Simulation summary

* VPd7 (Fm-3m): HISS computed band-gap energy 0.0 eV
* Cr3B4 (Immm), at 8 GPa: r2SCAN computed band-gap energy 0.0 eV [observed: Cr3B4 (Immm) at ambient pressure: band gap = 0 eV (metallic, no gap)]
* As2BiSb3Y6 (C2/m), (001) biaxial strain, ε = -0.5%: r2SCAN computed band-gap energy 0.0 eV
* Nb2O8VW (Cmmm): AM05 (remark: not the ground state) computed band-gap energy 0.0 eV